First-principles data

Within r2SCAN, an O atom (bonded to 2 Ga; 3.76 Å from the defect) at interstitial H (charge +1; as a hydroxyl; nearest metals In at 2.6 Å, In at 2.7 Å, Zn at 2.8 Å, Zn at 3.0 Å and In at 3.1 Å) in amorphous InGaZnO4 of low density (5.53 g/cm³) (remark: such values missed their lab check; a learned potential made the glass) is found to have a ¹⁷O quadrupolar coupling constant C_Q of 4.88 MHz and a quadrupole asymmetry parameter η of 0.88.